Computed values

ωB97M-V/SMD//B3LYP-D4 with no outer waters gives [Mn(C5H7O2)(H2O)4]+ in aqueous media (octahedral, sextet, ligand bound by 2 carbonyl O; ligand, in any protonation state: acetylacetonate) a lowest Wiberg bond order from Mn to the ligand's carbonyl O of 0.20, a highest Wiberg bond order from Mn to the ligand's carbonyl O of 0.21, a lowest Mn–O(H2O) WBI of 0.13 and a WBI_max(Mn–OH₂) of 0.14.